Calculated properties

- 1.1-micron-thick Ga2AsP with 1E15/cm³ doping: PBE phonon scattering with HSE06-matched bands in an energy-diffusion equation electron drift speed at breakdown 0.603 10⁷ cm/s
- 10 µm of 3C-BN, doped to 2e15 cm⁻³: PBE electron-phonon scattering with PBE bands corrected to HSE06, in an energy-diffusion equation electron drift speed at breakdown 1.63 10⁷ cm/s
- 3C-BP (12 µm thick, doping 2e15 cm⁻³): PBE electron-phonon scattering with PBE bands corrected to HSE06, in an energy-diffusion equation electron drift speed at breakdown 1.34 10⁷ cm/s
- 10 µm of 2H-AlGaN2, doped to 2.9e16 cm⁻³: PBE electron-phonon scattering with PBE bands corrected to HSE06, in an energy-diffusion equation electron drift speed at breakdown 0.820 10⁷ cm/s
- 2.5-micron-thick AlGa3P4 with 8E15/cm³ doping: PBE phonon scattering with HSE06-matched bands in an energy-diffusion equation electron drift speed at breakdown 0.663 10⁷ cm/s
- 0.5 µm thick In4AsP3 layer with a doping concentration of 5 × 10¹⁶ cm⁻³: PBE phonon scattering with HSE06-matched bands in an energy-diffusion equation electron drift speed at breakdown 0.499 10⁷ cm/s
- 0.5-micron-thick GaAs with 1E15/cm³ doping: PBE phonon scattering with HSE06-matched bands in an energy-diffusion equation electron drift speed at breakdown 0.513 10⁷ cm/s
- 4H-Al3GaN4 (thickness 3.2 µm, doping 2e15 cm⁻³): PBE electron-phonon scattering with PBE bands corrected to HSE06, in an energy-diffusion equation electron drift speed at breakdown 0.659 10⁷ cm/s